compound & symmetry & case & experiment & functional & remark & result \\
\hline
2H-WTe2 & P63/mmc & S substituting for Te, 1 in 16 & WTe2 (1T', 6-layer polytype): band gap = 0.06 eV (quantum spin Hall monolayer on bilayer graphene/6H-SiC, scanning tunneling spectroscopy) & LDA & - & calculated widest DOS gap near the Fermi level EF 0.728 eV; calculated gap between the highest occupied and lowest unoccupied levels 0.728 eV \\
HfPt₂Se₆ & C2/m, no. 12 & 2D sheet, 2-layer & - & PBE+D3(BJ) & - & mean nearest-neighbour (NN) spacing 2.541 angstrom; thickness t measured between outermost atomic centres 9.187 angstrom; avg. interlayer spacing 5.598 angstrom \\
Be10HfZr & P6/mmm & - & - & PBE & - & calculated electronic band gap 0.00 eV \\
TiNbMn₄ & P6₃mc, no. 186 & - & - & LDA & - & density 8.225 g/cm³; mean nearest-neighbour (NN) spacing 2.439 angstrom; unit cell dimension a 4.672 angstrom; cell length c 7.702 angstrom; mean interatomic distance between manganese and its 6 nearest neighbouring atoms 2.355 angstrom \\
Ag & - & thin film exposing the (001) face, roughly 8 Å in thickness, outermost Ag sites occupied by Pt & - & PBEsol & doubtful & D(E) averaged from about 0.2 eV below to about 0.2 eV above EF 0.893 states/eV per atom \\
Sn₃GeS₅Se₃ & - & 2D sheet & - & rSCAN & doubtful & electron affinity (EA) 5.40 eV \\
Nb(001) & - & 11.6-Å-thick slab & - & r2SCAN & - & D(E) averaged from about 0.2 eV below to about 0.2 eV above EF 1.214 states/eV per atom \\
D024 HfPt₃ & P6₃/mmc, no. 194 & point defect Nb(Hf) (site 1 of 2), 1 of 8 replaced & - & r2SCAN & - & energy of substitution 2.20 eV \\
NiAs-type ZrTe & P6₃/mmc, no. 194 & point defect Cl(Te), 1 of 18 replaced & - & PBE & - & unit cell dimension a 3.729 angstrom; cell length c 7.927 angstrom; avg. dopant–NN distance (6 neighbors) 2.875 angstrom; relative change in volume per atom -1.065 % \\
Cu₂WP₂Cl₂ & Fmm2, no. 42 & 2D sheet, 3-layer & - & SevenNet-0+D3(BJ) (machine-learned potential) & - & cleavage energy Ecl 0.46 J m-2 \\
SnSeS & Imma & neutral S vacancy, 24-atom cell, from the pure elements & - & LAK & doubtful: it includes the strain energy of another functional's geometry & E_form 1.74 eV \\
Nb2CAs MAX phase & P63/mmc & neutral C vacancy, 32-atom cell, from the pure elements & - & SevenNet-0 (machine-learned potential) & - & E_form 1.38 eV \\